Simulation summary

formula; case; theory; remark; ⁹¹Zr quadrupole coupling constant CQ [MHz]
baddeleyite (ZrO2); nitrogen–tantalum complex (N(O)–Ta(Zr)), charge -1, spin 1/2, on the O site with 4 Zr at a mean 2.21 Å, about C1 symmetry, nucleus: Zr with 6 O at 2.08 to 2.29 Å and 1 N at 2.12 Å, 3.93 Å from the atom with the most spin; PBEsol on HSE06 geometries; "not checked against measurements; the sign means little, as η is near 1"; 29.6